Computed values

hybrid DFT (HSE06) predicts that the C interstitial at SiO2/4H-SiC interfaces on the two polar faces (0.6 Å into the amorphous SiO2 from interface 2, the C face, (000-1), of 4H-SiC against SiO2, bonded to 1 C + 2 O at charge +2, bonded to 1 C + 1 H + 1 O + 1 Si at charge -2) (remark: one site in one model; one charge is only metastable; includes a wider rearrangement of the stack; this method missed its lab check) has an optical charge-transition level from charge -1 to 0, relative to the 4H-SiC VBM of 2.78 eV, a reorganisation energy released in charge state 0 after vertical charge transition from -1 of 0.82 eV and a 1D configuration coordinate offset ΔQ, charge states 0/-1 of 2.5 amu^½ Å. hybrid DFT (HSE06) predicts that an O vacancy near where Al2O3 meets the (0001) face of 4H-SiC (interface 1 between 4H-SiC (Si face, (0001)) and amorphous Al2O3, 3.4 Å into the Al2O3, 3 Al nearest neighbours) (remark: one site in one model; one charge is only metastable; includes a wider rearrangement of the stack; not converged with the cell's size; a lower structure may be missing; this method missed its lab check; includes rebonding) has an optical charge-transition level from charge +1 to +2, relative to the 4H-SiC VBM of -0.13 eV, a reorganisation energy released in charge state +2 after vertical charge transition from +1 of 3.33 eV and a 1D configuration coordinate offset ΔQ, charge states +2/+1 of 16.7 amu^½ Å.